Relaxed structures from a DFT study of Mn on Al's site in Ga7AlAs8 (F-43m)

They can include metastable forms and reference structures, such as a clean host or a free molecule. Learned potentials proposed many of the starting structures, and made any amorphous part.

A periodic cell (Al3As32Ga28Mn, charge +4), relaxed in r2SCAN:
64
Lattice="0 11.3396 0 -11.3396 0 0 0 0 11.3396" pbc="T T T"
As -7.086 1.426 1.426
As -1.413 1.412 1.412
As -9.909 4.25 1.426
As -4.258 4.245 1.405
As -7.091 7.078 1.405
As -1.435 7.089 1.431
As -9.923 9.924 1.411
As -4.248 9.9 1.431
Ga -8.501 0.008 2.809
Ga -2.823 0.015 2.823
Ga -11.329 2.835 2.809
Ga -5.649 2.839 2.829
Ga -2.814 5.637 2.812
Ga -8.497 5.686 2.83
Ga -11.318 8.513 2.822
Ga -5.699 8.523 2.813
As -9.913 1.424 4.24
As -1.434 9.9 4.247
As -4.262 1.416 4.26
As -1.405 4.245 4.256
As -7.007 4.329 4.33
As -9.92 7.073 4.261
As -7.091 9.932 4.256
As -4.393 6.941 4.393
Ga -2.828 2.838 5.647
Ga -8.497 8.507 5.647
Al -11.322 0.013 5.67
Ga -5.659 0.005 5.66
Ga -8.492 2.843 5.674
Mn -5.69 5.645 5.689
Ga -11.331 5.676 5.661
Ga -2.814 8.522 5.7
As -4.33 4.329 7.004
As -7.006 7.006 7.004
As -7.096 1.402 7.094
As -1.427 1.426 7.085
As -9.932 4.24 7.094
As -1.405 7.078 7.09
As -9.909 9.908 7.085
As -4.258 9.931 7.091
Ga -8.509 0.006 8.509
Ga -2.809 0.008 8.502
Ga -11.331 2.828 8.508
Ga -5.674 2.843 8.492
Ga -8.493 5.663 8.492
Ga -2.829 5.686 8.497
Ga -11.329 8.526 8.501
Ga -5.649 8.507 8.497
As -9.929 1.408 9.928
As -4.24 1.425 9.912
As -7.096 4.24 9.93
As -1.427 4.25 9.908
As -9.912 7.096 9.912
As -4.264 7.071 9.918
As -7.086 9.908 9.908
As -1.411 9.924 9.922
Ga -11.338 -0.001 11.337
Al -5.671 0.015 11.322
Ga -8.508 2.828 11.331
Ga -2.809 2.836 11.329
Al -11.321 5.664 11.322
Ga -5.662 5.674 11.331
Ga -8.5 8.527 11.329
Ga -2.824 8.512 11.315

A periodic cell (Al3As32Ga28Mn, charge +4, atomic moments summing to 3.8 μB), relaxed in r2SCAN with forces of up to 0.17 eV/Å left:
64
Lattice="0 11.3396 0 -11.3396 0 0 0 0 11.3396" pbc="T T T"
As -7.095 1.419 1.419
As -1.418 1.413 1.415
As -9.917 4.241 1.42
As -4.25 4.251 1.427
As -7.084 7.087 1.428
As -1.413 7.094 1.408
As -9.923 9.918 1.416
As -4.241 9.923 1.408
Ga -8.494 0.009 2.824
Ga -2.82 0.008 2.824
Ga -11.327 2.841 2.824
Ga -5.654 2.835 2.832
Ga -8.501 5.682 2.831
Ga -2.812 5.71 2.829
Ga -11.328 8.515 2.823
Ga -5.624 8.525 2.829
As -9.939 1.396 4.246
As -4.251 1.405 4.248
As -1.415 4.249 4.243
As -9.931 7.084 4.248
As -7.086 9.92 4.243
As -1.415 9.921 4.241
As -7.115 4.221 4.288
As -4.256 7.078 4.286
Ga -2.817 2.831 5.639
Ga -8.506 8.519 5.639
Al -11.333 0.002 5.666
Ga -5.652 0.003 5.663
Ga -8.522 2.812 5.672
Ga -11.333 5.684 5.663
Mn -5.684 5.652 5.659
Ga -2.805 8.53 5.654
As -7.098 1.396 7.09
As -1.425 1.414 7.091
As -9.938 4.237 7.089
As -4.263 4.229 7.074
As -7.108 7.072 7.075
As -1.417 7.088 7.086
As -9.922 9.911 7.092
As -4.248 9.918 7.085
Ga -8.499 -0.001 8.505
Ga -2.824 0.008 8.5
Ga -11.336 2.837 8.503
Ga -5.653 2.827 8.508
Ga -8.509 5.683 8.508
Ga -2.829 5.679 8.488
Ga -11.327 8.513 8.501
Ga -5.657 8.507 8.488
As -9.929 1.408 9.92
As -4.25 1.403 9.931
As -7.098 4.237 9.919
As -1.426 4.243 9.919
As -9.932 7.085 9.931
As -4.253 7.083 9.918
As -7.091 9.91 9.92
As -1.415 9.921 9.92
Ga -11.331 0.005 11.333
Al -5.667 0.001 11.336
Ga -8.502 2.835 11.333
Ga -2.825 2.842 11.331
Al -11.335 5.668 11.336
Ga -5.65 5.686 11.338
Ga -8.495 8.511 11.332
Ga -2.819 8.517 11.33

A periodic cell (Al3As32Ga28Mn, charge +2, atomic moments summing to 2.5 μB), relaxed in r2SCAN:
64
Lattice="0 11.3396 0 -11.3396 0 0 0 0 11.3396" pbc="T T T"
Ga -5.657 5.68 -0.001
Al -0.001 5.678 0.005
Al -5.658 11.335 0.005
As -7.089 1.422 1.413
As -1.412 1.419 1.412
As -9.914 4.247 1.413
As -4.248 4.259 1.422
As -7.076 7.089 1.423
As -1.413 7.096 1.41
As -9.916 9.924 1.412
As -4.24 9.923 1.41
Ga -8.495 0.007 2.828
Ga -2.82 0.006 2.823
Ga -11.33 2.841 2.828
Ga -5.648 2.836 2.833
Ga -8.5 5.688 2.832
Ga -2.825 5.712 2.837
Ga -11.329 8.516 2.822
Ga -5.623 8.512 2.838
As -9.938 1.398 4.248
As -4.251 1.405 4.249
As -1.415 4.259 4.24
As -9.931 7.085 4.249
As -7.077 9.921 4.24
As -1.417 9.918 4.24
As -7.119 4.216 4.27
As -4.271 7.064 4.28
Ga -2.82 2.834 5.636
Ga -8.502 8.515 5.636
Ga -2.823 8.509 5.644
Ga -5.661 0.001 5.672
Ga -8.523 2.811 5.68
Mn -5.693 5.642 5.674
Ga -11.334 5.674 5.672
Al -0.001 11.334 5.657
As -7.093 1.403 7.09
As -1.42 1.415 7.086
As -9.931 4.242 7.09
As -4.249 4.225 7.085
As -7.111 7.086 7.084
As -1.416 7.089 7.077
As -9.921 9.916 7.087
As -4.245 9.918 7.075
Ga -2.83 0.005 8.501
Ga -11.338 2.835 8.505
Ga -5.654 2.829 8.507
Ga -8.508 5.682 8.508
Ga -2.832 5.683 8.49
Ga -11.332 8.506 8.502
Ga -5.653 8.505 8.489
Ga -8.501 11.338 8.506
As -9.927 1.41 9.921
As -4.253 1.405 9.93
As -7.091 4.245 9.911
As -1.418 4.25 9.921
As -9.931 7.083 9.93
As -4.253 7.084 9.92
As -7.086 9.918 9.922
As -1.413 9.924 9.914
Ga -11.337 0 11.335
Ga -8.501 2.835 11.33
Ga -2.83 2.838 11.334
Ga -8.497 8.506 11.334
Ga -2.82 8.516 11.335

A periodic cell (Al3As32Ga28Mn, charge +2, atomic moments summing to 3.7 μB), relaxed in r2SCAN with forces of up to 0.13 eV/Å left:
64
Lattice="0 11.3396 0 -11.3396 0 0 0 0 11.3396" pbc="T T T"
Al 0 5.679 0.005
Al -5.656 11.335 0.004
As -7.094 1.413 1.411
As -1.416 1.416 1.41
As -9.922 4.242 1.412
As -4.248 4.253 1.413
As -7.082 7.088 1.413
As -1.414 7.093 1.408
As -9.919 9.919 1.41
As -4.243 9.923 1.408
Ga -8.496 0.009 2.834
Ga -2.82 0.002 2.824
Ga -11.328 2.84 2.834
Ga -5.65 2.836 2.824
Ga -8.499 5.686 2.824
Ga -2.824 5.701 2.83
Ga -11.334 8.516 2.824
Ga -5.632 8.512 2.83
As -9.931 1.405 4.247
As -4.253 1.407 4.244
As -1.42 4.255 4.242
As -9.928 7.083 4.244
As -7.079 9.915 4.241
As -1.415 9.921 4.238
As -7.098 4.238 4.259
As -4.276 7.058 4.267
Ga -2.826 2.839 5.647
Ga -8.496 8.511 5.647
Ga -2.827 8.51 5.642
Ga -5.662 0.006 5.673
Ga -8.508 2.828 5.669
Mn -5.686 5.65 5.687
Ga -11.33 5.674 5.673
Al 0.001 11.335 5.656
As -7.092 1.409 7.084
As -1.419 1.413 7.087
As -9.926 4.244 7.084
As -4.264 4.235 7.101
As -7.1 7.072 7.101
As -1.421 7.088 7.074
As -9.922 9.916 7.088
As -4.249 9.915 7.074
Ga -8.498 0.002 8.501
Ga -2.829 0.007 8.501
Ga -11.334 2.838 8.501
Ga -5.661 2.826 8.518
Ga -8.51 5.675 8.518
Ga -2.823 5.687 8.503
Ga -11.329 8.508 8.502
Ga -5.649 8.513 8.503
As -9.926 1.41 9.916
As -4.253 1.402 9.926
As -7.093 4.242 9.919
As -1.415 4.243 9.917
As -9.933 7.082 9.925
As -4.25 7.085 9.923
As -7.093 9.921 9.918
As -1.417 9.92 9.912
Ga -11.331 0.005 11.336
Ga -8.501 2.835 11.338
Ga -2.826 2.839 11.332
Ga -5.662 5.674 11.338
Ga -8.497 8.509 11.332
Ga -2.82 8.516 11.338

A periodic cell (Al3As32Ga28Mn, atomic moments summing to 3.7 μB), relaxed in r2SCAN:
64
Lattice="0 11.3396 0 -11.3396 0 0 0 0 11.3396" pbc="T T T"
Al -0.004 5.678 0.004
Al -5.658 11.331 0.004
As -7.085 1.418 1.411
As -1.412 1.418 1.411
As -9.917 4.25 1.411
As -4.243 4.258 1.415
As -7.077 7.093 1.416
As -1.416 7.089 1.407
As -9.917 9.924 1.413
As -4.245 9.92 1.407
Ga -8.498 0.007 2.833
Ga -11.33 2.837 2.832
Ga -5.648 2.837 2.836
Ga -8.496 5.687 2.837
Ga -2.832 5.695 2.841
Ga -5.638 8.505 2.841
Ga 0 8.509 2.823
Ga -2.827 11.337 2.823
As -9.932 1.404 4.25
As -7.106 4.224 4.247
As -1.413 4.251 4.244
As -9.925 7.096 4.249
As -7.085 9.921 4.244
As -1.409 9.928 4.239
As -4.24 1.409 4.251
As -4.267 7.067 4.263
Ga -2.83 8.507 5.639
Ga -5.671 0.001 5.665
Ga -8.514 2.821 5.668
Ga -2.808 2.822 5.675
Mn -5.691 5.646 5.697
Ga -11.334 5.667 5.664
Ga -8.512 8.526 5.677
Al -0.003 11.331 5.668
As -7.083 1.415 7.089
As -1.401 1.405 7.088
As -4.241 4.21 7.071
As -9.922 4.252 7.088
As -7.123 7.096 7.075
As -1.416 7.09 7.075
As -9.93 9.933 7.088
As -4.246 9.92 7.075
Ga -8.503 0.004 8.502
Ga -2.829 0.002 8.503
Ga -11.332 2.834 8.502
Ga -5.645 2.826 8.505
Ga -8.511 5.691 8.505
Ga -2.83 5.668 8.485
Ga -11.334 8.507 8.503
Ga -5.67 8.509 8.488
As -9.915 1.421 9.926
As -4.249 1.401 9.933
As -1.413 4.247 9.918
As -7.08 4.257 9.905
As -9.935 7.087 9.933
As -4.258 7.078 9.904
As -7.09 9.925 9.919
As -1.417 9.92 9.92
Ga -11.333 0.003 11.336
Ga -8.489 2.847 11.333
Ga -2.832 2.835 11.335
Ga -5.67 5.667 11.336
Ga -8.501 8.505 11.335
Ga -2.833 8.502 11.329

A periodic cell (Al3As32Ga28Mn, charge -2, atomic moments summing to 2 μB), relaxed in r2SCAN with forces of up to 0.24 eV/Å left:
64
Lattice="0 11.3396 0 -11.3396 0 0 0 0 11.3396" pbc="T T T"
Al -5.665 0.011 0.005
Ga -2.837 2.836 0
Al -11.324 5.67 0.007
Ga -8.501 8.499 0
As -7.074 1.435 1.423
As -1.414 1.416 1.415
As -9.899 4.26 1.423
As -4.247 4.257 1.423
As -7.079 7.09 1.423
As -1.41 7.088 1.396
As -9.918 9.921 1.417
As -4.247 9.927 1.397
Ga -8.496 0.007 2.83
Ga -11.331 2.84 2.829
Ga -2.842 5.708 2.842
Ga -5.625 8.493 2.842
Ga -0.004 8.501 2.827
Ga -2.835 11.333 2.829
Ga -5.692 2.883 2.891
Ga -8.454 5.644 2.89
As -9.928 1.409 4.243
As -4.242 1.409 4.249
As -1.421 4.249 4.248
As -9.927 7.095 4.248
As -7.086 9.915 4.246
As -1.419 9.916 4.249
As -4.288 7.046 4.274
As -6.999 4.339 4.38
Ga -8.483 2.853 5.629
Ga -2.856 8.478 5.644
Ga -2.834 2.828 5.69
Mn -5.649 5.689 5.687
Ga 0 5.669 5.67
Ga -8.508 8.502 5.69
Ga -5.668 11.336 5.67
Al -0.001 11.334 5.659
As -4.304 4.259 6.992
As -7.078 7.031 6.991
As -7.091 1.416 7.086
As -1.401 1.405 7.086
As -9.921 4.243 7.085
As -1.431 7.077 7.09
As -9.93 9.935 7.087
As -4.259 9.904 7.088
Ga -8.499 0 8.507
Ga -11.337 2.836 8.507
Ga -5.625 2.842 8.464
Ga -2.868 5.604 8.47
Ga -8.495 5.709 8.464
Ga -5.731 8.466 8.469
Ga 0 8.495 8.497
Ga -2.842 11.336 8.495
As -9.913 1.423 9.929
As -4.25 1.41 9.926
As -7.079 4.257 9.886
As -1.4 4.253 9.937
As -9.925 7.085 9.925
As -4.26 7.075 9.894
As -7.084 9.935 9.936
As -1.418 9.92 9.914
Ga -8.483 2.85 11.332
Ga -5.67 5.667 11.332
Ga -2.842 8.494 11.318
Ga -11.336 11.338 11.335

A periodic cell (Al3As32Ga28Mn, charge -2, atomic moments summing to 3.8 μB), relaxed in r2SCAN:
64
Lattice="0 11.3396 0 -11.3396 0 0 0 0 11.3396" pbc="T T T"
Ga -2.838 2.829 0.002
Al -0.001 5.67 0
Ga -8.507 8.498 0.002
Al -5.665 11.334 0
As -7.087 1.406 1.402
As -1.41 1.419 1.411
As -9.93 4.249 1.403
As -4.247 4.255 1.415
As -7.081 7.091 1.417
As -1.405 7.089 1.405
As -9.916 9.926 1.411
As -4.247 9.93 1.406
Ga -2.833 0.001 2.832
Ga -5.689 2.832 2.829
Ga -0.003 2.83 2.838
Ga -8.504 5.646 2.83
Ga -2.836 5.691 2.834
Ga -11.335 8.504 2.832
Ga -5.643 8.5 2.835
Ga -8.506 11.334 2.838
As -9.934 1.402 4.247
As -4.247 1.423 4.247
As -7.1 4.236 4.23
As -1.417 4.256 4.246
As -9.913 7.089 4.247
As -4.234 7.101 4.234
As -7.081 9.919 4.245
As -1.405 9.93 4.245
Ga -8.506 2.83 5.639
Ga -2.835 8.501 5.643
Ga -2.83 2.832 5.689
Ga -11.338 5.666 5.669
Mn -5.664 5.668 5.662
Ga -8.503 8.505 5.689
Ga -5.67 11.337 5.668
Al -0.001 11.334 5.665
As -7.08 1.429 7.079
As -1.403 1.406 7.087
As -4.23 4.236 7.099
As -9.907 4.256 7.079
As -7.098 7.103 7.098
As -1.417 7.089 7.08
As -9.929 9.932 7.087
As -4.247 9.92 7.08
Ga -8.498 0.004 8.498
Ga -11.332 2.838 8.498
Ga -5.641 2.831 8.504
Ga -2.831 5.646 8.503
Ga -8.505 5.694 8.504
Ga -5.69 8.505 8.503
Ga -0.003 8.498 8.505
Ga -2.839 11.334 8.505
As -9.917 1.419 9.916
As -4.248 1.403 9.932
As -1.404 4.248 9.929
As -7.079 4.256 9.908
As -9.933 7.088 9.932
As -4.247 7.089 9.914
As -7.087 9.932 9.929
As -1.411 9.925 9.915
Ga -8.499 2.838 11.332
Ga -5.67 5.667 11.338
Ga -2.832 8.504 11.335
Ga 0.001 11.337 11.338

A periodic cell (Al3As32Ga28Mn, charge -3, atomic moments summing to 1.4 μB), relaxed in r2SCAN:
64
Lattice="0 11.3396 0 -11.3396 0 0 0 0 11.3396" pbc="T T T"
Ga -2.837 2.834 -0.001
Ga -8.499 8.494 -0.001
As -7.069 1.434 1.41
As -1.412 1.417 1.413
As -9.898 4.261 1.41
As -4.251 4.252 1.415
As -7.081 7.083 1.418
As -1.413 7.087 1.389
As -9.917 9.92 1.41
As -4.246 9.922 1.392
Ga -8.494 -0.001 2.825
Ga -11.334 2.84 2.828
Ga -2.851 5.699 2.837
Ga -11.335 8.485 2.829
Ga -5.63 8.482 2.839
Ga -2.846 11.336 2.831
Ga -5.703 2.877 2.887
Ga -8.455 5.626 2.887
As -9.926 1.405 4.234
As -4.248 1.42 4.249
As -1.423 4.249 4.235
As -9.909 7.085 4.249
As -7.081 9.913 4.232
As -1.414 9.916 4.236
As -4.28 7.05 4.259
As -7.003 4.328 4.365
Ga -8.482 2.845 5.623
Ga -2.856 8.473 5.626
Ga -2.835 2.825 5.695
Mn -5.64 5.691 5.704
Ga -0.003 5.657 5.66
Ga -8.502 8.499 5.692
Ga -5.675 11.328 5.664
Al 0.001 11.331 5.652
As -4.303 4.243 6.997
As -7.091 7.026 6.996
As -7.082 1.425 7.073
As -1.398 1.397 7.08
As -9.907 4.248 7.071
As -1.426 7.078 7.071
As -9.932 9.932 7.078
As -4.253 9.902 7.072
Ga -2.873 5.602 8.448
Ga -5.735 8.458 8.446
Ga -11.335 2.839 8.492
Ga -5.623 2.833 8.474
Ga -8.501 5.705 8.474
Ga -0.009 8.489 8.494
Ga -8.494 11.338 8.492
Ga -2.845 11.323 8.495
As -9.91 1.421 9.909
As -4.244 1.402 9.928
As -7.074 4.257 9.88
As -1.406 4.256 9.919
As -9.931 7.089 9.927
As -4.264 7.07 9.871
As -7.078 9.925 9.919
As -1.416 9.917 9.91
Al -5.668 0 11.337
Ga -8.486 2.845 11.322
Al -11.331 5.665 11.338
Ga -5.674 5.662 11.327
Ga -2.854 8.481 11.307
Ga 0.001 11.336 11.332

A periodic cell (Al3As32Ga28Mn, charge -3, atomic moments summing to 4.4 μB), relaxed in r2SCAN:
64
Lattice="0 11.3396 0 -11.3396 0 0 0 0 11.3396" pbc="T T T"
Ga -2.842 2.826 0.007
Ga -5.673 5.664 0.001
Al 0 5.671 -0.001
Ga -8.509 8.494 0.007
Al -5.664 11.335 -0.001
Ga -0.002 11.333 0.003
As -7.085 1.405 1.402
As -1.408 1.423 1.407
As -9.931 4.25 1.403
As -4.244 4.26 1.413
As -7.077 7.093 1.413
As -1.404 7.09 1.403
As -9.912 9.928 1.407
As -4.246 9.932 1.403
Ga -2.835 0.001 2.834
Ga -5.691 2.832 2.83
Ga -0.008 2.826 2.841
Ga -8.504 5.643 2.831
Ga -2.836 5.687 2.836
Ga -11.335 8.501 2.834
Ga -5.648 8.5 2.836
Ga -8.51 11.329 2.841
As -9.931 1.405 4.247
As -4.244 1.428 4.243
As -7.098 4.237 4.232
As -1.412 4.259 4.243
As -9.908 7.092 4.242
As -4.228 7.107 4.229
As -7.078 9.923 4.242
As -1.404 9.933 4.245
Ga -8.508 2.828 5.647
Ga -2.835 8.501 5.648
Ga -2.832 2.831 5.69
Mn -5.658 5.674 5.659
Ga -0.001 5.665 5.67
Ga -8.504 8.504 5.691
Ga -5.673 11.335 5.67
Al -0.001 11.335 5.664
As -7.077 1.43 7.076
As -1.403 1.406 7.086
As -4.232 4.235 7.099
As -9.907 4.259 7.075
As -7.098 7.102 7.098
As -1.413 7.091 7.076
As -9.93 9.932 7.085
As -4.245 9.923 7.075
Ga -8.501 0.003 8.501
Ga -11.334 2.835 8.501
Ga -5.649 2.828 8.508
Ga -2.832 5.643 8.505
Ga -8.508 5.687 8.507
Ga -5.691 8.504 8.504
Ga -0.009 8.494 8.508
Ga -2.842 11.327 8.507
As -9.914 1.422 9.915
As -4.246 1.405 9.929
As -1.404 4.249 9.931
As -7.078 4.259 9.906
As -9.931 7.089 9.929
As -4.244 7.091 9.909
As -7.086 9.933 9.93
As -1.407 9.929 9.912
Ga -8.501 2.835 11.334
Ga -2.835 8.501 11.334

A periodic cell (Al3As32Ga28Mn, charge -1, atomic moments summing to 4.4 μB), relaxed in r2SCAN:
64
Lattice="0 11.3396 0 -11.3396 0 0 0 0 11.3396" pbc="T T T"
Al -0.004 5.668 0.003
Al -5.668 11.332 0.003
As -7.087 1.408 1.403
As -1.416 1.417 1.412
As -9.928 4.248 1.402
As -4.246 4.253 1.417
As -7.083 7.088 1.417
As -1.407 7.09 1.408
As -9.921 9.92 1.411
As -4.246 9.928 1.408
Ga -8.503 0 2.83
Ga -2.833 0.002 2.832
Ga -11.335 2.833 2.83
Ga -5.686 2.833 2.825
Ga -8.503 5.649 2.826
Ga -2.835 5.698 2.835
Ga -11.335 8.503 2.832
Ga -5.637 8.5 2.835
As -9.937 1.398 4.249
As -4.25 1.421 4.249
As -7.104 4.232 4.219
As -1.417 4.252 4.245
As -9.915 7.085 4.249
As -7.084 9.919 4.245
As -1.409 9.928 4.245
As -4.251 7.084 4.25
Ga -8.504 2.832 5.631
Ga -2.836 8.5 5.636
Ga -2.826 2.833 5.685
Mn -5.689 5.648 5.688
Ga -11.337 5.669 5.667
Ga -8.503 8.509 5.685
Ga -5.667 11.338 5.667
Al -0.003 11.331 5.667
As -7.08 1.428 7.082
As -1.402 1.408 7.085
As -4.22 4.232 7.103
As -9.908 4.255 7.081
As -7.104 7.115 7.103
As -1.419 7.089 7.084
As -9.927 9.934 7.086
As -4.246 9.918 7.084
Ga -8.496 0.007 8.495
Ga -2.83 0 8.501
Ga -11.33 2.84 8.495
Ga -5.63 2.832 8.504
Ga -2.827 5.648 8.503
Ga -8.505 5.705 8.504
Ga -11.336 8.504 8.5
Ga -5.687 8.51 8.503
As -9.917 1.42 9.917
As -4.249 1.396 9.937
As -1.402 4.249 9.927
As -7.082 4.255 9.907
As -9.939 7.088 9.938
As -4.25 7.086 9.914
As -7.087 9.934 9.926
As -1.413 9.921 9.921
Ga -11.335 0.003 11.334
Ga -8.496 2.84 11.33
Ga -2.834 2.836 11.333
Ga -5.667 5.668 11.335
Ga -8.5 8.503 11.334
Ga -2.833 8.502 11.335

A periodic cell (Al3As32Ga28Mn, charge +1, atomic moments summing to 3.1 μB), relaxed in r2SCAN with forces of up to 0.13 eV/Å left:
64
Lattice="0 11.3396 0 -11.3396 0 0 0 0 11.3396" pbc="T T T"
Al -0.003 5.681 0.002
Al -5.654 11.332 0.002
As -7.091 1.416 1.411
As -1.413 1.42 1.412
As -9.92 4.244 1.412
As -4.246 4.258 1.415
As -7.077 7.091 1.416
As -1.412 7.094 1.411
As -9.916 9.923 1.412
As -4.24 9.924 1.411
Ga -8.5 0.004 2.831
Ga -2.823 0 2.822
Ga -11.332 2.835 2.832
Ga -5.648 2.836 2.824
Ga -8.5 5.687 2.824
Ga -2.829 5.691 2.829
Ga -11.336 8.512 2.822
Ga -5.643 8.507 2.829
As -9.929 1.407 4.249
As -4.25 1.41 4.248
As -1.416 4.259 4.246
As -9.925 7.085 4.249
As -7.076 9.92 4.245
As -1.412 9.923 4.239
As -7.096 4.239 4.265
As -4.276 7.059 4.274
Ga -2.826 2.836 5.646
Ga -8.499 8.511 5.646
Ga -2.83 8.506 5.642
Ga -5.67 0.001 5.669
Ga -8.514 2.822 5.668
Ga -11.335 5.667 5.67
Mn -5.686 5.65 5.685
Al -0.004 11.332 5.653
As -7.086 1.414 7.085
As -1.413 1.417 7.09
As -4.268 4.24 7.096
As -9.921 4.25 7.085
As -7.095 7.069 7.097
As -1.417 7.09 7.076
As -9.919 9.923 7.09
As -4.246 9.919 7.076
Ga -8.499 0.003 8.499
Ga -2.831 0.004 8.499
Ga -11.333 2.837 8.499
Ga -5.669 2.821 8.514
Ga -8.514 5.667 8.514
Ga -2.826 5.689 8.5
Ga -11.332 8.505 8.499
Ga -5.646 8.511 8.501
As -9.922 1.414 9.921
As -4.249 1.406 9.928
As -7.086 4.249 9.921
As -1.414 4.245 9.918
As -9.929 7.087 9.928
As -4.249 7.086 9.927
As -7.091 9.923 9.918
As -1.413 9.923 9.914
Ga -11.334 0.002 11.334
Ga -8.5 2.836 11.333
Ga -2.832 2.835 11.332
Ga -5.671 5.666 11.335
Ga -8.5 8.505 11.332
Ga -2.822 8.513 11.337

A periodic cell (Al3As32Ga28Mn, charge +3, atomic moments summing to 1.9 μB), relaxed in r2SCAN with forces of up to 0.23 eV/Å left:
64
Lattice="0 11.3396 0 -11.3396 0 0 0 0 11.3396" pbc="T T T"
As -7.078 1.422 1.411
As -1.408 1.421 1.407
As -9.91 4.253 1.411
As -4.238 4.257 1.409
As -7.076 7.092 1.409
As -1.414 7.094 1.41
As -9.911 9.926 1.409
As -4.236 9.917 1.411
Ga -8.488 0.01 2.822
Ga -2.818 0.01 2.818
Ga -11.321 2.843 2.82
Ga -5.633 2.841 2.819
Ga -8.491 5.696 2.82
Ga -2.82 5.699 2.824
Ga -11.324 8.514 2.817
Ga -5.633 8.51 2.823
As -9.926 1.405 4.244
As -4.245 1.414 4.244
As -7.105 4.226 4.234
As -1.408 4.257 4.235
As -9.92 7.086 4.242
As -7.074 9.921 4.237
As -1.416 9.916 4.235
As -4.261 7.067 4.26
Ga -2.812 2.837 5.631
Ga -8.494 8.514 5.632
Ga -2.821 8.508 5.641
Ga -5.652 0.003 5.654
Ga -8.505 2.829 5.659
Mn -5.687 5.649 5.687
Ga -11.331 5.681 5.654
Al -11.332 11.338 5.653
As -7.088 1.413 7.085
As -1.413 1.417 7.079
As -9.921 4.246 7.085
As -4.227 4.224 7.094
As -7.11 7.101 7.098
As -1.411 7.089 7.075
As -9.914 9.917 7.078
As -4.244 9.918 7.072
Ga -8.496 0.002 8.495
Ga -2.826 0.007 8.488
Ga -11.329 2.836 8.495
Ga -5.649 2.832 8.5
Ga -8.503 5.684 8.502
Ga -2.822 5.689 8.49
Ga -11.326 8.51 8.491
Ga -5.642 8.509 8.489
As -9.919 1.413 9.917
As -4.248 1.407 9.923
As -7.088 4.245 9.912
As -1.412 4.252 9.912
As -9.926 7.085 9.924
As -4.248 7.084 9.915
As -7.08 9.919 9.912
As -1.41 9.925 9.908
Ga -11.332 0 11.33
Ga -8.495 2.837 11.329
Ga -2.821 2.842 11.322
Al -11.333 5.677 11.333
Ga -5.651 5.681 11.331
Ga -8.492 8.512 11.323
Ga -2.819 8.513 11.322
Al -5.655 11.337 11.333

A periodic cell (Al3As32Ga28Mn, charge +3, atomic moments summing to 4.4 μB), relaxed in r2SCAN with forces of up to 0.11 eV/Å left:
64
Lattice="0 11.3396 0 -11.3396 0 0 0 0 11.3396" pbc="T T T"
As -7.093 1.413 1.416
As -1.417 1.417 1.415
As -9.922 4.242 1.417
As -4.247 4.255 1.42
As -7.081 7.089 1.421
As -1.412 7.093 1.411
As -9.919 9.92 1.415
As -4.242 9.924 1.411
Ga -8.496 0.007 2.828
Ga -2.821 0.003 2.821
Ga -11.329 2.84 2.828
Ga -5.652 2.837 2.823
Ga -8.499 5.683 2.823
Ga -2.824 5.705 2.824
Ga -11.333 8.515 2.82
Ga -5.629 8.513 2.824
As -4.25 1.409 4.248
As -1.421 4.254 4.246
As -9.926 7.086 4.248
As -7.081 9.915 4.246
As -1.412 9.923 4.241
As -9.932 1.403 4.251
As -7.103 4.232 4.259
As -4.272 7.063 4.27
Ga -2.825 8.512 5.629
Ga -5.661 0.004 5.661
Ga -8.511 2.825 5.658
Ga -2.826 2.838 5.651
Mn -5.688 5.649 5.687
Ga -11.331 5.675 5.661
Ga -8.498 8.511 5.651
Al 0.001 11.335 5.66
As -7.093 1.409 7.091
As -1.419 1.414 7.092
As -9.926 4.243 7.091
As -4.261 4.233 7.104
As -7.102 7.075 7.105
As -1.422 7.089 7.079
As -9.921 9.917 7.093
As -4.248 9.915 7.079
Ga -8.5 0.002 8.499
Ga -2.828 0.007 8.496
Ga -11.334 2.836 8.499
Ga -5.659 2.824 8.511
Ga -8.511 5.676 8.511
Ga -2.824 5.685 8.499
Ga -11.329 8.508 8.496
Ga -5.651 8.513 8.5
As -9.924 1.412 9.923
As -4.251 1.403 9.931
As -7.092 4.243 9.925
As -1.418 4.242 9.92
As -9.932 7.084 9.931
As -4.25 7.086 9.927
As -7.095 9.918 9.921
As -1.416 9.92 9.918
Ga -11.332 0.005 11.332
Ga -8.499 2.836 11.335
Ga -2.828 2.84 11.328
Ga -5.662 5.675 11.332
Al 0.001 5.675 11.338
Ga -8.496 8.507 11.329
Ga -2.821 8.515 11.333
Al -5.66 11.336 11.338
